DFT results

[DFT-LDA] TiBr2 (titanium dibromide) (space group C2/m, no. 12), 2D slab, 3 layers: ionization energy = 4.41 eV
[DFT-LDA] SnGeSe4, 2D slab: ionization energy = 6.05 eV
[DFT (r2SCAN)] Ca5Pb3 (space group P63/mcm, no. 193), (10-11) slab, 10.4 Å film: ionization energy = 2.90 eV
[DFT (PBEsol)] Cd3S2Se (space group Cc, no. 9), (010) slab, 7.3 Å film: ionization energy = 5.84 eV
[DFT (PBEsol)] Ge2Bi2Se5 (space group Cm, no. 8), (010) slab, 8.6 Å film: ionization energy = 4.56 eV
[DFT (PBEsol)] ZnInAsTe (space group R3m), (11-20) surface, 10.7 Å film: ionization energy = 5.02 eV
[DFT (PBEsol)] K2TlVSe4 (space group I-42m, no. 121), (001) slab, 19.1 Å film: ionization energy = 5.39 eV
[EV93] ZrF4 (zirconium fluoride) (space group Ccce, no. 68), 2D slab, 1 layer: ionization energy = 9.33 eV
[DFT (PBEsol)] K2Sn3Te5 (space group C2/m, no. 12), (100) slab, 6.8 Å film: ionization energy = 3.68 eV
[DFT (PBEsol)] Mg2STe (space group I-42d, no. 122), (110) slab, 6.4 Å film: ionization energy = 5.68 eV
[TASK] ZrSn2S5Se (space group Cm, no. 8), 2D slab, 2 layers: ionization energy = 6.57 eV
[r²SCAN+D3(BJ)-ATM] ZrSn4S10 (space group C2/m, no. 12), 2D slab, 2 layers: ionization energy = 6.97 eV